r²SCAN run on CaCu6Sn6 (Immm) finished: plasma energy = 4.89 eV, rms band velocity at the Fermi level = 7.55 ×10⁵ m/s, bulk resistivity × electron mean free path = 16.5 ×10⁻¹⁶ Ω m², ωp,min = 3.89 eV, highest plasma frequency ωp in any direction = 5.42 eV, ρλ along the most favorable axis = 13.6 ×10⁻¹⁶ Ω m²
r²SCAN run on CaRh6SiSb3 (P-6m2) finished: plasma energy = 3.03 eV, rms band velocity at the Fermi level = 4.01 ×10⁵ m/s, bulk resistivity × electron mean free path = 23.4 ×10⁻¹⁶ Ω m², ωp,min = 2.78 eV, highest plasma frequency ωp in any direction = 3.15 eV, ρλ along the most favorable axis = 21.6 ×10⁻¹⁶ Ω m²
r2SCAN+rVV10 run on TaMoSb (P4/nmm) finished: plasma energy = 2.99 eV, rms band velocity at the Fermi level = 3.45 ×10⁵ m/s, bulk resistivity × electron mean free path = 21.0 ×10⁻¹⁶ Ω m², ωp,min = 2.43 eV, highest plasma frequency ωp in any direction = 3.23 eV, ρλ along the most favorable axis = 18.0 ×10⁻¹⁶ Ω m²
r²SCAN run on Sr2NiRuZn6 (R-3m) finished: plasma energy = 3.15 eV, rms band velocity at the Fermi level = 4.44 ×10⁵ m/s, bulk resistivity × electron mean free path = 23.0 ×10⁻¹⁶ Ω m², ωp,min = 3.08 eV, highest plasma frequency ωp in any direction = 3.19 eV, ρλ along the most favorable axis = 22.2 ×10⁻¹⁶ Ω m²
r²SCAN run on Sr2Ca2Pd3 (C2/m) finished: plasma energy = 3.38 eV, rms band velocity at the Fermi level = 5.57 ×10⁵ m/s, bulk resistivity × electron mean free path = 25.1 ×10⁻¹⁶ Ω m², ωp,min = 2.74 eV, highest plasma frequency ωp in any direction = 4.15 eV, ρλ along the most favorable axis = 16.9 ×10⁻¹⁶ Ω m²
r²SCAN run on Na3MnAs2 (Ibam) finished: plasma energy = 1.37 eV, rms band velocity at the Fermi level = 2.77 ×10⁵ m/s, bulk resistivity × electron mean free path = 80.7 ×10⁻¹⁶ Ω m², ωp,min = 1.09 eV, highest plasma frequency ωp in any direction = 1.81 eV, ρλ along the most favorable axis = 46.5 ×10⁻¹⁶ Ω m²
r²SCAN run on AgMnCr4S8 (F-43m) finished: plasma energy = 1.52 eV, rms band velocity at the Fermi level = 2.14 ×10⁵ m/s, bulk resistivity × electron mean free path = 48.6 ×10⁻¹⁶ Ω m², spin polarization of the current = 100 %
r²SCAN run on La4MgGa3 (P4/mmm) finished: plasma energy = 2.28 eV, rms band velocity at the Fermi level = 2.56 ×10⁵ m/s, bulk resistivity × electron mean free path = 27.5 ×10⁻¹⁶ Ω m², ωp,min = 2.10 eV, highest plasma frequency ωp in any direction = 2.60 eV, ρλ along the most favorable axis = 22.1 ×10⁻¹⁶ Ω m²
r²SCAN run on La2IrPd3Sb4 (P-4m2) finished: plasma energy = 3.46 eV, rms band velocity at the Fermi level = 4.82 ×10⁵ m/s, bulk resistivity × electron mean free path = 21.5 ×10⁻¹⁶ Ω m², ωp,min = 2.72 eV, highest plasma frequency ωp in any direction = 3.78 eV, ρλ along the most favorable axis = 17.9 ×10⁻¹⁶ Ω m²
r²SCAN run on Ti4GaSn (C2/m) finished: plasma energy = 3.07 eV, rms band velocity at the Fermi level = 3.36 ×10⁵ m/s, bulk resistivity × electron mean free path = 19.2 ×10⁻¹⁶ Ω m², ωp,min = 1.75 eV, highest plasma frequency ωp in any direction = 4.31 eV, ρλ along the most favorable axis = 10.9 ×10⁻¹⁶ Ω m²
r²SCAN run on YSn2Ge (P4/mmm) finished: plasma energy = 7.27 eV, rms band velocity at the Fermi level = 10.2 ×10⁵ m/s, bulk resistivity × electron mean free path = 10.2 ×10⁻¹⁶ Ω m², ωp,min = 7.02 eV, highest plasma frequency ωp in any direction = 7.74 eV, ρλ along the most favorable axis = 9.30 ×10⁻¹⁶ Ω m²
r²SCAN run on Hf3Co (Imm2) finished: plasma energy = 3.27 eV, rms band velocity at the Fermi level = 3.10 ×10⁵ m/s, bulk resistivity × electron mean free path = 16.1 ×10⁻¹⁶ Ω m², ωp,min = 2.07 eV, highest plasma frequency ωp in any direction = 3.90 eV, ρλ along the most favorable axis = 11.4 ×10⁻¹⁶ Ω m²
r²SCAN run on Y4Ni2GaGe4 (C2/m) finished: plasma energy = 2.59 eV, rms band velocity at the Fermi level = 3.91 ×10⁵ m/s, bulk resistivity × electron mean free path = 30.4 ×10⁻¹⁶ Ω m², ωp,min = 2.07 eV, highest plasma frequency ωp in any direction = 2.94 eV, ρλ along the most favorable axis = 24.5 ×10⁻¹⁶ Ω m²
r²SCAN run on GdPd2Ga (Pnma) finished: plasma energy = 3.37 eV, rms band velocity at the Fermi level = 3.93 ×10⁵ m/s, bulk resistivity × electron mean free path = 18.3 ×10⁻¹⁶ Ω m², ωp,min = 2.90 eV, highest plasma frequency ωp in any direction = 4.00 eV, ρλ along the most favorable axis = 13.3 ×10⁻¹⁶ Ω m²
r²SCAN run on CuAu5 (P4/mmm) finished: plasma energy = 8.55 eV, rms band velocity at the Fermi level = 13.1 ×10⁵ m/s, bulk resistivity × electron mean free path = 9.05 ×10⁻¹⁶ Ω m², ωp,min = 8.47 eV, highest plasma frequency ωp in any direction = 8.59 eV, ρλ along the most favorable axis = 8.92 ×10⁻¹⁶ Ω m²
r2SCAN+rVV10 run on Y2InAs (Cmcm) finished: plasma energy = 2.87 eV, rms band velocity at the Fermi level = 3.92 ×10⁵ m/s, bulk resistivity × electron mean free path = 25.3 ×10⁻¹⁶ Ω m², ωp,min = 1.53 eV, highest plasma frequency ωp in any direction = 3.59 eV, ρλ along the most favorable axis = 17.6 ×10⁻¹⁶ Ω m²
r²SCAN run on Sr2Cu6Ge2P3 (I4/mmm) finished: plasma energy = 4.03 eV, rms band velocity at the Fermi level = 6.59 ×10⁵ m/s, bulk resistivity × electron mean free path = 20.7 ×10⁻¹⁶ Ω m², ωp,min = 2.54 eV, highest plasma frequency ωp in any direction = 4.59 eV, ρλ along the most favorable axis = 16.3 ×10⁻¹⁶ Ω m²
r²SCAN run on BaSrNi2P2 (P-3m1) finished: plasma energy = 4.18 eV, rms band velocity at the Fermi level = 4.49 ×10⁵ m/s, bulk resistivity × electron mean free path = 15.1 ×10⁻¹⁶ Ω m², ωp,min = 0.85 eV, highest plasma frequency ωp in any direction = 5.08 eV, ρλ along the most favorable axis = 10.3 ×10⁻¹⁶ Ω m²
r²SCAN run on Sc4CTe2S (P2/m) finished: plasma energy = 2.45 eV, rms band velocity at the Fermi level = 3.39 ×10⁵ m/s, bulk resistivity × electron mean free path = 29.4 ×10⁻¹⁶ Ω m², ωp,min = 1.45 eV, highest plasma frequency ωp in any direction = 2.86 eV, ρλ along the most favorable axis = 22.2 ×10⁻¹⁶ Ω m²
r2SCAN+rVV10 run on Tl2PuSnSe4 (P2/m) finished: plasma energy = 0.70 eV, rms band velocity at the Fermi level = 1.23 ×10⁵ m/s, bulk resistivity × electron mean free path = 177 ×10⁻¹⁶ Ω m², ωp,min = 0.48 eV, highest plasma frequency ωp in any direction = 0.80 eV, ρλ along the most favorable axis = 151 ×10⁻¹⁶ Ω m²
r2SCAN+rVV10 run on Ba6PSe2Cl3 (C2/m) finished: plasma energy = 3.25 eV, rms band velocity at the Fermi level = 6.43 ×10⁵ m/s, bulk resistivity × electron mean free path = 30.6 ×10⁻¹⁶ Ω m², ωp,min = 3.15 eV, highest plasma frequency ωp in any direction = 3.35 eV, ρλ along the most favorable axis = 29.1 ×10⁻¹⁶ Ω m²
r²SCAN run on FeNiIr (Imm2) finished: plasma energy = 2.10 eV, rms band velocity at the Fermi level = 1.51 ×10⁵ m/s, bulk resistivity × electron mean free path = 18.9 ×10⁻¹⁶ Ω m², ωp,min = 1.86 eV, highest plasma frequency ωp in any direction = 2.25 eV, ρλ along the most favorable axis = 16.6 ×10⁻¹⁶ Ω m²
r²SCAN run on GdRu3B2 (P6/mmm) finished: plasma energy = 4.48 eV, rms band velocity at the Fermi level = 4.01 ×10⁵ m/s, bulk resistivity × electron mean free path = 11.0 ×10⁻¹⁶ Ω m², ωp,min = 3.87 eV, highest plasma frequency ωp in any direction = 5.51 eV, ρλ along the most favorable axis = 8.45 ×10⁻¹⁶ Ω m²
r²SCAN run on Cs2PaW3O12 (R-3m) finished: plasma energy = 1.81 eV, rms band velocity at the Fermi level = 2.44 ×10⁵ m/s, bulk resistivity × electron mean free path = 38.7 ×10⁻¹⁶ Ω m², ωp,min = 1.69 eV, highest plasma frequency ωp in any direction = 2.02 eV, ρλ along the most favorable axis = 31.0 ×10⁻¹⁶ Ω m²
r²SCAN run on BaSr5Ag6 (Cmmm) finished: plasma energy = 4.48 eV, rms band velocity at the Fermi level = 5.47 ×10⁵ m/s, bulk resistivity × electron mean free path = 14.2 ×10⁻¹⁶ Ω m², ωp,min = 4.40 eV, highest plasma frequency ωp in any direction = 4.59 eV, ρλ along the most favorable axis = 13.9 ×10⁻¹⁶ Ω m²
r²SCAN run on Cs2Zn3RhF12 (R-3m) finished: plasma energy = 0.62 eV, rms band velocity at the Fermi level = 0.88 ×10⁵ m/s, bulk resistivity × electron mean free path = 152 ×10⁻¹⁶ Ω m², ωp,min = 0.23 eV, highest plasma frequency ωp in any direction = 0.74 eV, ρλ along the most favorable axis = 118 ×10⁻¹⁶ Ω m²
r²SCAN run on ScZn3 (Fm-3m) finished: plasma energy = 5.88 eV, rms band velocity at the Fermi level = 8.57 ×10⁵ m/s, bulk resistivity × electron mean free path = 12.3 ×10⁻¹⁶ Ω m²
r²SCAN run on CaCrZr2N4 (Cmcm) finished: plasma energy = 2.18 eV, rms band velocity at the Fermi level = 2.82 ×10⁵ m/s, bulk resistivity × electron mean free path = 31.3 ×10⁻¹⁶ Ω m², ωp,min = 0.73 eV, highest plasma frequency ωp in any direction = 3.26 eV, ρλ along the most favorable axis = 14.3 ×10⁻¹⁶ Ω m²
r²SCAN run on Ca2Ir4AlSi3 (P-4m2) finished: plasma energy = 4.10 eV, rms band velocity at the Fermi level = 5.49 ×10⁵ m/s, bulk resistivity × electron mean free path = 16.5 ×10⁻¹⁶ Ω m², ωp,min = 3.24 eV, highest plasma frequency ωp in any direction = 4.47 eV, ρλ along the most favorable axis = 13.8 ×10⁻¹⁶ Ω m²
r²SCAN run on VMn3Ir4 (Pmmm) finished: plasma energy = 3.14 eV, rms band velocity at the Fermi level = 3.13 ×10⁵ m/s, bulk resistivity × electron mean free path = 17.3 ×10⁻¹⁶ Ω m², ωp,min = 1.61 eV, highest plasma frequency ωp in any direction = 3.94 eV, ρλ along the most favorable axis = 11.6 ×10⁻¹⁶ Ω m²
r²SCAN run on YbAg2Se2 (P-3m1) finished: plasma energy = 0.59 eV, rms band velocity at the Fermi level = 1.11 ×10⁵ m/s, bulk resistivity × electron mean free path = 229 ×10⁻¹⁶ Ω m², ωp,min = 0.51 eV, highest plasma frequency ωp in any direction = 0.73 eV, ρλ along the most favorable axis = 165 ×10⁻¹⁶ Ω m²
r²SCAN run on SrAg6Al2 (P4/mmm) finished: plasma energy = 5.38 eV, rms band velocity at the Fermi level = 7.74 ×10⁵ m/s, bulk resistivity × electron mean free path = 14.0 ×10⁻¹⁶ Ω m², ωp,min = 4.71 eV, highest plasma frequency ωp in any direction = 5.69 eV, ρλ along the most favorable axis = 12.4 ×10⁻¹⁶ Ω m²